Calculated properties

GGA-PBEsol gives a 1T-Li$_{2}$MnO$_{2}$(0001) slab (20.9 Å film) an ionization potential (IP) of 1.67 eV.

GGA-PBEsol gives the (010) surface of thenardite (Na2SO4) (Fddd) (9.8 Å film) a specific surface energy of 0.41 J/m^2.

GGA-PBEsol gives a neutral native Se interstitial ($\mathrm{Se_{i}}$) in CuAu-type copper indium diselenide (32-atom cell) a maximum change in position of a host atom of 1.298 Å.

AM05 gives a Se substitutional on P ($\mathrm{Se_{P}}$) (next to 3 Al and 1 In) in In$_{2}$AlN$_{2}$P (P3m1) (1 in 6) a density of states N(E) averaged over approximately E$_{F}$ ± 0.4 eV of 0.090 states/eV per atom.